Formula	System	Functional	Remark	Result
bare TiN(100) slab	reaction PhCOOH → C7H5O2* + H* (by O-H scission, with the H going to the surface's N; PhCOOH = benzoic acid), 1.16 nm² supercell	optB88-vdW//r²SCAN+rVV10	r2SCAN+rVV10 missed its lab check on barriers; a structure isn't fully relaxed; the path was followed in a higher electronic state	activation barrier (from the adsorbed state) 0.25 eV; transition-state energy (relative to the separated reactants) -1.41 eV
H/Si₀.₅Ge₀.₅(100)-(2×1) at a coverage of one H on each dimer atom	etch step (*GeH)(*Si)2SiF + HF(g) + H2O(g) → (*Si)2SiF2 + *GeH2 + H2O(g) (HF breaking the Si-Ge dimer bond, with H2O as the proton's relay), scission of the 2.46 Å bond at the Si center initially coordinated by one F (1.62 Å), two Si (2.35, 2.36 Å) and one Ge (2.46 Å), 1.22 nm² cell	RPBE//r²SCAN+rVV10	r2SCAN+rVV10 missed its lab check on barriers; one random arrangement of the alloy	activation barrier (from the adsorbed state) 1.08 eV; transition-state energy (relative to the separated reactants) 0.74 eV; reverse barrier (from the adsorbed products) 1.63 eV; overall barrier (largest rise from any state to a later one, desorption included) 1.22 eV
stepped 4H-SiC(0001) surface with bilayer steps, H-terminated except at the reaction site	reaction PH2* → PH* + H* (decomposition of an adsorbed fragment; the group's H moves to a surface C atom that is two bonds from its site) at two neighbouring atoms of a step's edge (C-PH2 and bare C), 2.62 nm² surface cell	HSE06-D3(BJ)//r²SCAN+rVV10	r2SCAN+rVV10 missed its lab check on barriers	activation barrier (from the start of the path) 0.54 eV; reverse barrier 1.59 eV
amorphous MoO3 with 4.1 OH per nm² (a model of molybdenum's native oxide)	reaction O-H* + HfCp(OMe)3 → O-Hf(OMe)3* + CpH (HfCp(OMe)3 = (cyclopentadienyl)trimethoxohafnium), 1.46 nm² cell	HSE06-D3(BJ)//r²SCAN+rVV10	r2SCAN+rVV10 missed its lab check on barriers; includes a rearrangement of the surface; one patch of a glass that a learned potential made	activation barrier (from the adsorbed state) 1.13 eV
bare (111) face of copper	reaction SiH3(NiPr2) → C6H16NSi* + H* (by C-H scission; SiH3(NiPr2) = (diisopropylamino)silane), 0.88 nm² supercell	optB88-vdW//r²SCAN+rVV10	r2SCAN+rVV10 missed its lab check on barriers	activation barrier (from the adsorbed state) 1.14 eV; transition-state energy (relative to the separated reactants) 0.43 eV
slab of Si(111) whose top-layer atoms are each capped with one H	etch step (*Si)GeHCl2 + H2O(g) → *SiH + GeHCl2(OH)(g) (H2O breaking the last Ge-Si back bond), 1.15 nm² surface cell	rev-vdW-DF2//r²SCAN+rVV10	r2SCAN+rVV10 missed its lab check on barriers	activation barrier (from the adsorbed state) 1.97 eV; transition-state energy (relative to the separated reactants) 1.73 eV; reverse barrier (from the adsorbed products) 1.60 eV
clean GaAs(110)	reaction Zn(CH3)2(g) → ZnCH3* + CH3* (dissociative adsorption; ZnCH3 goes to the As atom and CH3 to the Ga atom) at two bonded surface atoms (bare Ga and bare As), 1.35 nm² cell	HSE06-D3(BJ)//r²SCAN+rVV10	r2SCAN+rVV10 missed its lab check on barriers; a barrierless path may exist; a lower path may exist	activation barrier (from the adsorbed state) 0.00 eV; transition-state energy (relative to the separated reactants) -0.67 eV; reverse barrier 0.90 eV; overall barrier (largest rise from any state to a later one) 0.00 eV
amorphous SiO₂ with 4.1 OH/nm²	reaction CH3O3S* + H2 → MeSO3H + H* at a full inhibitor layer of methanesulfonic acid (bound by MeSO3H + OH* → CH3SO3* + H2O; 3.4 per nm²), 1.45 nm² supercell	optB88-vdW//r²SCAN+rVV10	r2SCAN+rVV10 missed its lab check on layers' densities and losses; one patch of a glass that a learned potential made; the slab has a lower form	activation barrier (from the adsorbed state) 1.85 eV; transition-state energy (relative to the separated reactants) 1.69 eV; reaction energy (from the separated reactants to the adsorbed products) 0.53 eV; reaction energy (from the separated reactants to the separated products) 1.34 eV; desorption energy of the gaseous product 0.82 eV
amorphous Si₃N₄ film surface with NH₂ and NH site densities of 4.3 and 4.3 nm⁻², respectively	reaction N-H* + SiHCl3 → N-SiHCl2* + HCl, 1.16 nm² supercell	ωB97M-V//r²SCAN+rVV10	r2SCAN+rVV10 missed its lab check on barriers; includes a surface proton's move; its edge-sharing tetrahedra may be unusually reactive; one patch of a glass that a learned potential made; the slab has a lower form	activation barrier (from the adsorbed state) 0.62 eV
bare Mo(110)	reaction Ru(PhEt)(Et-chd) → C16H21Ru* + H* (by C-H scission; Ru(PhEt)(Et-chd) = (1-ethyl-1,4-cyclohexadiene)(ethylbenzene)ruthenium), 1.12 nm² cell	optB88-vdW//r²SCAN+rVV10	r2SCAN+rVV10 missed its lab check on barriers; crowded by its periodic images; the adsorbed molecule has a nearly broken bond	activation barrier (from the adsorbed state) 0.32 eV
α-AlF₃(01-12) decorated with a single added AlF₃ unit	ligand transfer F* + NbCl5 → Cl* + NbFCl4, which hands Cl to the added Al atom (originally bonded to 5 F), 1.92 nm² surface cell	ωB97M-V//r²SCAN+rVV10	r2SCAN+rVV10 missed its lab check on barriers; a higher saddle may lie on the way; a lower path may exist; the barrier may be largely the molecule's release from another site	activation barrier (from the adsorbed state) 1.55 eV; transition-state energy (relative to the separated reactants) -0.26 eV; reverse barrier (from the adsorbed products) 1.32 eV; overall barrier (largest rise from any state to a later one, desorption included) 1.81 eV
Cl/Ge(110)	reaction GeH4(g) + Cl* → GeH3* + HCl(g) (exchange with a surface group; the two bonds swap partners) at a surface Ge atom, 1.36 nm² surface cell	r²SCAN+rVV10	not checked against measurements; includes the strain of a crowded layer	activation barrier (from the adsorbed state) 2.47 eV; transition-state energy (relative to the separated reactants) 2.27 eV
O-precovered W(110) (θ = 0.5 ML, threefold hollows, 2×1 structure)	reaction aniline → C6H6N* + H* (by C-H scission, on the surface's metal atoms), 1.13 nm² supercell	r²SCAN+rVV10	this method missed its lab check on barriers	activation barrier (from the adsorbed state) 1.06 eV; transition-state energy (relative to the separated reactants) -0.30 eV
porous organosilicate glass (SiCOH) with two methyl groups to three Si (modelled as Si27C18O45H54)	reaction Si-CH3 + HCl → Si-Cl + CH4 of one molecule with one Si-CH3 bond, at the bond with the lowest transition state found	r²SCAN on r²SCAN+rVV10 geometries	barely checked against measurements; the glass is a bond-switching model; probably about 0.2 eV too low, to judge by coupled cluster on molecules	activation barrier (from the molecule's lowest state beside the bond) 1.85 eV
bare InAs(110)	etch step HBr(g) → Br (on 1 In) + H (on 1 As) (HBr splitting its H-Br bond, starting over In and As), 1.57 nm² cell	rev-vdW-DF2//r²SCAN+rVV10	not checked against measurements	activation barrier (from the adsorbed state) 0.21 eV; transition-state energy (relative to the separated reactants) -0.10 eV; reverse barrier 1.14 eV; overall barrier (largest rise from any state to a later one) 0.21 eV
amorphous Ta₂O₅ with 4.7 OH/nm²	reaction aniline → NHPh* + H* (by N-H scission), 1.27 nm² supercell	optB88-vdW//r²SCAN+rVV10	r2SCAN+rVV10 missed its lab check on barriers; one patch of a glass that a learned potential made; the slab has a lower form	activation barrier (from the adsorbed state) 1.42 eV; transition-state energy (relative to the separated reactants) -0.17 eV